C10H10O2S2 (C2/c); r2SCAN+D3(BJ); electron band mass: 2.45 m₀
MgBH5 (C2/c, no. 15); r2SCAN meta-GGA; electron band mass: 0.61 m₀